First-principles data

compound	system	functional	widest Cl–W–N angle [°]
gaseous WCl5(NEt2)	name: pentachloro(diethylamido)tungsten	ωB97X-D3(BJ)	180